Computed values

r2SCAN run on SrBi6O4(PO4)4 (P-1) (remark: without LO-TO splitting) finished: top optical phonon = 1058 cm⁻¹
r2SCAN+U run on CrSbO₅ (C2/c), at T = 600 K finished: cubic forces at classical thermal displacements percent of harmonic = 22, four phonon percent of heat carrying phonons scattering = 23, tunnelling percent of conductivity = 11
r2SCAN run on Ga₂Ti₇O₆ (C2/m), at T = 300 K finished: frequency below which heat is carried in 100 nm grains (50%) = 118 cm-1, frequency below which heat is carried in 100 nm grains (90%) = 240 cm-1
r2SCAN run on Ba₂CaF₈ (Cm) finished: highest phonon frequency = 403 cm-1, highest longitudinal phonon frequency at gamma = 396 cm-1, mean phonon frequency = 195 cm-1, Debye temperature of the mean phonon frequency = 374 K, widest phonon gap = 0 cm-1, zero point energy = 36.3 meV/atom
r2SCAN+rVV10 run on AgScP₂Se₆ (P3̄1c) finished: rms displacement along one axis at 298 K (Ag) = 0.256 Å, rms displacement along one axis at 298 K (Sc) = 0.115 Å, rms displacement along one axis at 298 K (P) = 0.105 Å, rms displacement along one axis at 298 K (Se) = 0.122 Å
r2SCAN+U+rVV10 run on FeOCl (iron oxychloride) (Pmmn), at T = 300 K finished: frequency below which heat is carried in 100 nm grains (50%) = 97 cm-1, frequency below which heat is carried in 100 nm grains (90%) = 320 cm-1
r2SCAN run on α-Ga4GeO8 (C2/m) finished: band edge's slope at 300 K (valence edge at a fixed lattice) = 0.42 meV/K, band edge's zero point shift (valence edge at a fixed lattice) = 368 meV, band edge's shift at 300 K (valence edge at a fixed lattice) = 436 meV
r2SCAN run on Ba₂CuGaS₄ (P2₁/m) finished: rms displacement along one axis at 0 K (Ba) = 0.042 Å, rms displacement along one axis at 0 K (Cu) = 0.055 Å, rms displacement along one axis at 0 K (Ga) = 0.043 Å, rms displacement along one axis at 0 K (S) = 0.057 Å
r2SCAN run on ScIn(AsO4)2 (I-4m2) finished: vibrational free energy (50 K) = 75 meV/atom, vibrational free energy (100 K) = 73 meV/atom, vibrational free energy (200 K) = 65 meV/atom, vibrational free energy (298 K) = 50 meV/atom, vibrational free energy (600 K) = -32 meV/atom, vibrational free energy (1000 K) = -195 meV/atom
r2SCAN run on Mg4Rh7As6 (Im-3m) finished: energy of formation = -0.7 eV per atom
r2SCAN+rVV10 run on MgBe₂Te₃ (Cc), at T = 600 K finished: lattice thermal conductivity within one 100 nm grain (a) = 4.2 W/(m K), lattice thermal conductivity within one 100 nm grain (b) = 3.8 W/(m K), lattice thermal conductivity within one 100 nm grain (c) = 4.2 W/(m K)
r2SCAN and HSE06 run on MgGeIrO₆ (P3̄1c) finished: highest polar longitudinal frequency = 720 cm-1
HSE06 run on perovskite holmium scandate, holes finished: highest power factor over relaxation time (with a coefficient of at least 100 microvolt per K, 300 K) = 8.1 ×10¹⁰ W/(m K² s)
r2SCAN run on SrZn2Ti2O7 (Imm2) finished: mean phonon frequency (Sr) = 139 cm-1, mean phonon frequency (Zn) = 172 cm-1, mean phonon frequency (Ti) = 350 cm-1, mean phonon frequency (O) = 424 cm-1
r2SCAN+rVV10 and r2SCAN run on AgGaSe₂ (silver gallium selenide) (P4̄m2) finished: mean longitudinal polar phonon = 26 meV
r2SCAN+U and HSE06 run on SrInMoF₆ (P3̄1c) (remark: has imaginary modes) finished: electronic permittivity = 2.55, refractive index = 1.60, birefringence = 0.026, reflectance below the gap = 0.053, electronic polarisability = 13.6 Å³ per formula unit, highest polar longitudinal frequency = 504 cm-1